{"compound": "PCl3 adsorbed on the α-quartz SiO2 (0001) surface (9.7 geminal silanols nm⁻²)", "system": "0.70 intact molecules per nm²", "method": "r2SCAN+rVV10", "remark": "this method missed its lab check", "adsorption energy (negative if bound) [eV]": -0.36}
{"compound": "amorphous multicomponent oxide with In, Ga and Zn cations in a mole ratio of 2:1:1", "system": "In atom (bonded to 6 O; 3.79 Å from the defect) at an O vacancy holding two H (charge 0; as two H on metals; the missing O was bonded to 2 Ga and 1 Zn; nearest metals Ga at 1.9 Å, Zn at 1.9 Å, Ga at 2.2 Å, Ga at 2.8 Å and In at 3.6 Å)", "method": "r2SCAN", "remark": "not checked against measurements; a learned potential made the glass; includes a lasting rearrangement of the glass; with the core hole its sign may differ", "initial-state In 1s binding-energy shift (relative to its element's mean in the defect-free film) [eV]": -0.20, "initial-state In 1s binding-energy shift (relative to the same atom without the defect) [eV]": 0.08}
{"compound": "the reaction SiH2CH3* → SiHCH3* + H* on Sc/Si-terminated ScSi(010) (axes c < a < b)", "method": "harmonic transition-state theory on optB88-vdW//rev-vdW-DF2", "remark": "the same calculation in rev-vdW-DF2 missed its lab check on barriers; the program warned about an electronic state", "log10 of the forward rate constant in s⁻¹ (200 °C)": 9.4, "log10 of the forward rate constant in s⁻¹ (300 °C)": 10.0, "log10 of the forward rate constant in s⁻¹ (400 °C)": 10.3, "log10 of the backward rate constant in s⁻¹ (300 °C, per site at unit coverages)": 9.3}
{"compound": "amorphous InGaZnO4", "system": "O atom (bonded to 1 In, 1 Ga and 1 Zn; 2.46 Å from the defect) at an O vacancy holding one H (charge +1; as H on metal; the missing O was bonded to 2 Ga and 1 Zn; nearest metals Zn at 2.2 Å, Ga at 2.2 Å, Ga at 2.4 Å, Zn at 2.8 Å and Ga at 3.2 Å)", "method": "r2SCAN", "remark": "such values missed their lab check; a learned potential made the glass", "quadrupole coupling C_Q of ¹⁷O [MHz]": 5.31, "field-gradient asymmetry η": 0.30}
{"compound": "loss of H⁺ from [Ru(C3H3O4)(H2O)4]²⁺ to form [Ru(C3H2O4)(H2O)4]⁺ in aqueous solution", "system": "ligand, in any protonation state: malonate", "method": "PBE0-D3(BJ)/SMD//B3LYP-D4 with no outer waters and a literature proton hydration energy", "remark": "the same calculation in ωB97M-V/SMD missed its lab check; the method's mean absolute error on like measurements is 4.1 log units", "pKa at 25 °C": -3.3}
{"compound": "beta-Si3N4", "space_group": "No. 176", "system": "Mn-for-Si substitution (Mn_Si), total magnetic moment 4 μB for q = -1 and 5 μB for q = -2", "method": "HSE06", "remark": "from an extrapolated curve; such barriers missed their lab check, and real ones can be far lower", "classical capture barrier from the configuration-coordinate curves (hole capture at charge -2) [eV]": 1.45}
{"compound": "H-terminated Si(001)-(2×1) under −3.0% in-plane strain", "system": "reaction H* + H* → H2(g) (recombinative desorption) at the two atoms of one dimer (Si-H and Si-H), periodic surface cell, 2.22 nm²", "method": "transition-state theory on HSE06-D3(BJ)//r2SCAN+rVV10", "remark": "r2SCAN+rVV10 missed its lab check on barriers", "log10 of the rate constant of crossing the barrier in s⁻¹ (400 °C)": -5.9, "log10 of the rate constant of crossing the barrier in s⁻¹ (600 °C)": -1.5, "log10 of the rate constant of crossing the barrier in s⁻¹ (800 °C)": 1.3, "log10 of the rate constant of crossing the barrier in s⁻¹ (1000 °C)": 3.2}
{"compound": "gas-phase dissociative electron attachment e⁻ + GaCl(NMe2)2 → Ga(NMe2)2 + Cl⁻", "method": "r2SCAN-D4//ωB97X-D3(BJ)", "remark": "not checked against measurements", "thermochemical threshold energy at 0 K [eV]": 0.88}